Computed values

[DD-PBE0 on HSE06 geometries] diamond (carbon), C self-interstitial neighboring substitutional S (C_i–S_C), charge +1, spin 1/2, about C1 symmetry, nucleus: C with 4 C at 1.51 to 1.56 Å, 2.26 Å from the atom with the most spin: isotropic ¹³C hyperfine coupling a = 37.9 MHz, axial ¹³C hyperfine coupling b (A∥ = a + 2b) = 3.65 MHz, net spin on the atom (in its Voronoi cell) = 0.032 electrons
[DD-PBE0 on HSE06 geometries] 4H-SiC (space group P63mc), Mg on Si's site next to P on Si's site, 4H polytype, charge +1, spin 1, on the quasi-cubic site of Si and the quasi-cubic site of Si, about C1 symmetry, nucleus: C with 4 Si at 1.88 to 1.90 Å, 2.88 Å from the atom with the most spin: isotropic ¹³C hyperfine coupling a = 5.24 MHz, axial ¹³C hyperfine coupling b (A∥ = a + 2b) = 4.26 MHz, net spin on the atom (in its Voronoi cell) = 0.076 electrons